Simulation summary

r²SCAN ΔSCF on r²SCAN+rVV10 geometries predicts that a surface Hf atom (bonded to 6 O, and to N of the adsorbate; 1.5 Å below the adsorbate-free surface's top heavy atom) beside the adsorbed product of the step O-Hf(NEt2)3* + H2O → O-Hf(NEt2)2(OH)* + HNEt2 (earlier: Hf(NEt2)4 binds at O-H and loses NEt2 as HNEt2) on hydroxylated monoclinic HfO2(-111), with 2.3 terminal OH and 2.3 bridging OH per nm² (coverage 0.76 per nm²) (remark: its lab check passed, but had no case like this; the product may have lower forms; less sure for a transition metal in a compound) has a ΔBE(Hf 4f7/2) vs. the substrate peak of 0.10 eV, an initial-state term of ΔE_B(Hf 4f7/2) relative to the substrate line of 0.10 eV and a Hf 4f7/2 XPS shift due to final-state effects, measured from the substrate's own peak of 0.00 eV.

r²SCAN ΔSCF on r²SCAN+rVV10 geometries predicts that a Hf atom (in C8H25HfN4; bonded to 4 N, and to O of the surface) of reacted Hf(NMe2)4 (turned into C8H25HfN4 (with H from the slab, on O)) on β-Si3N4 (0001) with surface densities of 6.0 nm⁻² for OH and 6.0 nm⁻² for NH (at a coverage of 0.67/nm²) (remark: not checked against measurements; the surface is metastable, as it has a lower form; other products may be lower; less sure for a transition metal in a compound) has a Hf 4f7/2 core-level shift referenced to Hf bound to 4 N in gaseous TDMAH of 0.46 eV, an initial-state part of the Hf 4f7/2 shift (relative to Hf bonded to 4 N in gaseous Hf(NMe2)4) of 1.25 eV and a final-state (screening) part of the Hf 4f7/2 shift (relative to Hf bonded to 4 N in gaseous Hf(NMe2)4) of -0.79 eV.

HSE06 ΔSCF on r²SCAN+rVV10 geometries predicts that a Hf atom (bonded to 4 Cl, and to O of the surface) of intact adsorbed HfCl4 on (101) face of alpha-cristobalite SiO2 with 2.4 O-bound trimethylsilyl groups and 2.4 OH groups per square nanometre (at a coverage of 0.61/nm²) (remark: not checked against measurements; one of several forms of this termination; less sure for a transition metal in a compound) has a hafnium 4f7/2 core-electron binding energy shift (ΔCEBE) from Hf bonded to 4 Cl in gaseous HfCl4 of -1.51 eV.

PBEsol ΔSCF on r²SCAN+rVV10 geometries gives a Hf atom (in Cl3Hf; bonded to 3 Cl, and to 2 Si of the surface) of the adsorbed product of the step HfCl4 → HfCl3* + Cl* on bare Si(100), with buckled dimers (p(2×2)) (coverage 0.85 per nm²) (remark: not checked against measurements; the product may have lower forms; less sure, as electrons probably drifted into a level that the hole pulls down; less sure for a transition metal in a compound) a hafnium 4f7/2 core-electron binding energy shift (ΔCEBE) from Hf bonded to 4 Cl in gaseous HfCl4 of -2.81 eV.